DFT results

Within DFT-r2SCAN, Sc substituting for Y in La2YSnN (space group P2/m) (1 in 6) is found to have an electronic density of states near the Fermi level (within about 0.4 eV) of 0.711 states/eV per atom.

A neutral B interstitial in monoclinic Ag2Zn3Al2 (space group C2/m, no. 12) (28 atoms per supercell) was studied in DFT-r2SCAN, where its electronic density of states near the Fermi level (within about 0.4 eV) equals 0.296 states/eV per atom.